First-principles data

BaAs$_2$P (C2/m, monoclinic) was studied in PET-OMAD-S (machine-learned potential), where its shear modulus (Hill average) equals 21.13 GPa, its Young's modulus (Hill average) equals 53.87 GPa, its Poisson's ratio (Hill average) equals 0.275, its longitudinal speed of sound in a polycrystal equals 3.664 km/s, its transverse speed of sound in a polycrystal equals 2.042 km/s and its elastic Debye temperature equals 228.3 K. Within PET-OMAD-S (machine-learned potential), Ag$_8$Rh (I4/mmm, tetragonal) is found to have a volume of 16.2 Å³/atom. Within LDA, Rh$_6$BaSi$_4$ (P-6m2, hexagonal) is found to have a formation energy of -0.85 eV/atom. Al$_5$Ni$_4$Rh (110) (P4/mmm, tetragonal) (8.2 Å thin film) was studied in HSE06 (remark: doubtful: it includes the strain energy of another functional's geometry), where its surface energy equals 1.80 J/m2.